formula, space group, system, theory, mean atomic volume [Å³ per atom]
TiTe₂S, "P2₁/m, monoclinic", -, DFT-LDA, 22.4
AuAgCs₃Cl₂Br₃, "I4mm, tetragonal", -, rMS-RPBEl, 41.9
PbTa2O6, P4/mmm, +0.75% uniaxial strain along [001], GGA-PBEsol, 13.8
SrBaAsI, "R3m, rhombohedral", (112̄0) plane strained biaxially by -1.6%, MACE-MPA-0 (machine-learned potential), 38.6